First-principles data

Within PET-OMat-S (machine-learned potential), W2Pt4Ni3 (C2/m, no. 12) is found to have a compression modulus of 254 GPa.
Co substituting for Cu (site 2 of 2) in Y2Cu2Te (P-6m2) (1 in 12) was studied in LDA, where its average DOS within approximately ±0.4 eV of the Fermi level equals 0.642 states/eV per atom.
Pb4SnTe5(100) (Immm, no. 71) (4.5 Å thick film) was studied in PBEsol, where its theoretical Eg equals 0.89 eV. Experiment gives Pb0.8Sn0.2Te (alloy, Fm-3m) a band gap of 0.21 eV (300 K, p-type, electrolyte contact, near-surface region, capacitance-voltage extrapolation).
A film, in (110) orientation, of MgSbSe2Br (about 11 Å thick, orientation given in the ordered crystal's axes, with chlorine in place of the outermost bromine) was studied in HSE06, where its theoretical Eg equals 2.29 eV.
HfTiAsP(11-20) (P-3m1, no. 164) (9.0 Å thick film) was studied in BEEF-vdW, where its work function φ equals 4.28 eV.
The point defect V(Ba) (q = 0) (next to 8 Ba) in Ba3Sr (Cmcm, no. 63) (32-atom host supercell, Sr-rich regime) was studied in PBEsol, where its formation energy E_f equals 1.05 eV.
BaCaZnBi2(100) (Cmc2_1, no. 36) (4.8 Å thick film) was studied in HSE06, where its specific surface energy equals 0.58 J/m^2.
Within PBEsol, a neutral Ba vacancy (site 3 of 3) in Ba3LaS4 (P2/c) (32-atom cell) is found to have an average DOS within approximately ±0.4 eV of the Fermi level of 0.233 states/eV per atom.
Within HSE06, the point defect S(W) (q = 0) (next to 6 Te) in W2STe3 (Pmn2_1, no. 31) (supercell size: 24 atoms, reference: pure elements) (remark: doubtful: it includes the strain energy of another functional's geometry) is found to have a formation energy E_f of 2.78 eV.
In3Bi3Se7S (R3m, no. 160) was studied in PBEsol, where its heat of formation equals -0.37 eV/atom.
Within r²SCAN, the point defect Hf(Ti) (site 4 of 4) in Ti4Ru2NiAl9 (P4mm, no. 99) (1/8 substitution) is found to have a lattice parameter a of 3.914 angstrom, a c lattice constant of 15.58 angstrom, an avg. dopant–NN distance (12 neighbors) of 2.812 angstrom and a relative change in mean atomic volume of 1.179 %.
Within HSE06, the point defect Ag(Pd) (q = 0) (site 1 of 3) in Pd3AgSe6 (R3, no. 146) (periodic cell with 40 atoms) (remark: doubtful) is found to have an average DOS within approximately ±0.4 eV of the Fermi level of 0.347 states/eV per atom.
Ta2MnRu(110) (P4/mmm, no. 123) (4.3 Å thick film) was studied in PBEsol, where its mean nearest-neighbour (NN) spacing equals 2.482 angstrom, its extent of the slab's atomic coordinates along the surface normal equals 2.104 angstrom and its shortest interatomic distance equals 2.448 angstrom.
The point defect Sb(Se) in CdAl4P4Se (R3m, no. 160) (1/4 substitution) was studied in PBEsol (remark: doubtful: the moment doesn't fit the electron count, so bands are partly filled on this k-mesh), where its net μ_spin per cell equals 0.556 μ_B and its largest atomic spin magnetic moment equals 0.142 μ_B.
Within BEEF-vdW, In substituting for Sn in La8CuSn2 (P-1) (1 in 6) is found to have an average DOS within approximately ±0.4 eV of the Fermi level of 1.266 states/eV per atom.
Within r²SCAN, ScHfNi(001) (Pnma, no. 62) (7.6 Å thick film) is found to have a mean nearest-neighbour (NN) spacing of 2.481 angstrom, an extent of the slab's atomic coordinates along the surface normal of 6.469 angstrom and a shortest interatomic distance of 2.392 angstrom.
A two-dimensional (2D) nanosheet of WMoTe4 (Cmm2, no. 35) (N = 2 layers) was studied in r²SCAN, where its electron affinity (EA) equals 3.79 eV.
A sheet of ThOPo (P4/nmm) (1 layer) was studied in r²SCAN+D3(BJ), where its harmonic mean of the directional hole effective masses equals 0.267 mₑ.
Within LDA, Ni6In2N(111) (Fm-3m, no. 225) (4.3 Å thick film) is found to have an average DOS within approximately ±0.2 eV of the Fermi level of 0.930 states/eV per atom.
The point defect Lu(i) (q = 0) in Ra2LuSbO6 (Fm-3m, no. 225) (periodic cell with 30 atoms) was studied in r²SCAN (remark: doubtful: the moment doesn't fit the electron count, so bands are partly filled on this k-mesh), where its net μ_spin per cell equals 1.5 μ_B and its largest atomic spin magnetic moment equals 0.116 μ_B.
A neutral Ga-on-As antisite (site 2 of 3) in Ga5AlAs6 (P31m) (36-atom cell) was studied in PBEsol, where its theoretical electronic gap between occupied and empty levels equals 0.000 eV.
Within HSE06, the (101) surface of Ti5Rh4Pt (P4/mmm) (5.7 Å film) (remark: doubtful: it includes the strain energy of another functional's geometry) is found to have a specific surface energy of 2.27 J/m^2.
Within PET-OMat-S (machine-learned potential), LaTi2Zn9 (R-3m, no. 166) is found to have a c44 of 59.71 GPa and a Poisson's ratio νH in the Hill approximation of 0.227.
The point defect V(Pt) (q = 0) in MgPt4PdSb (P4/mmm, no. 123) (periodic cell with 28 atoms) was studied in optB88-vdW, where its average DOS within approximately ±0.4 eV of the Fermi level equals 0.451 states/eV per atom.
A (001) film of La4GeSb (about 9 Å thick (on the ordered crystal's own axes), with Bi for the outermost Sb) was studied in r²SCAN, where its average DOS within approximately ±0.2 eV of the Fermi level equals 1.311 states/eV per atom.
Within HSE06, the point defect Ga(Sn) (site 2 of 2) in a sheet of HfSn2PtSe8 (1/6 substitution) (remark: doubtful: it includes the strain energy of another functional's geometry) is found to have a substitutional energy of 0.69 eV.
LaAgAl4Ge2 (R-3m, no. 166) was studied in HSE06, where its average DOS within approximately ±0.4 eV of the Fermi level equals 0.190 states/eV per atom.
As substituting for Ge in TaGe (P213) (1 in 16) was studied in r²SCAN+SOC, where its average DOS within approximately ±0.4 eV of the Fermi level equals 0.316 states/eV per atom.
WPt8 (I4/mmm) was studied in r²SCAN, where its average DOS within approximately ±0.4 eV of the Fermi level equals 0.807 states/eV per atom.
Within HSE06, Ag substituting for Pd (site 3 of 3) in Pd5Zn6 (C2/m) (1 in 15) is found to have an average DOS within approximately ±0.4 eV of the Fermi level of 0.254 states/eV per atom.
CaLa2Zn3 (P4/mmm, no. 123) was studied in r²SCAN, where its average DOS within approximately ±0.4 eV of the Fermi level equals 0.777 states/eV per atom.
Within HISS, Co2PdAu6 (C2/m, no. 12) is found to have an atomic volume of 16.3 Å³ per atom.